phi-AgIn2 (I4/mcm), Fe substituting for Ag, 1 in 8 / DFT-LDA / density of states within about 0.4 eV of the Fermi energy: 0.497 states/eV per atom / spin polarisation near the Fermi level: -20.70 % / net spin magnetic moment per cell: 2.301 Bohr magnetons / largest atomic spin magnetic moment: 2.438 Bohr magnetons
Sn$_{3}$TeSe$_{3}$ (P2$_{1}$/m) / hybrid DFT (HSE06) / density of states within about 0.4 eV of the Fermi energy: 0.288 states/eV per atom
Ru2Rh3Pt2 (C2/m) / DFT-LDA / density of states within about 0.4 eV of the Fermi energy: 1.247 states/eV per atom
Y25Sb5Se18Cl2 (P1), far pair / DFT (PBEsol) / density of states within about 0.4 eV of the Fermi energy: 0.485 states/eV per atom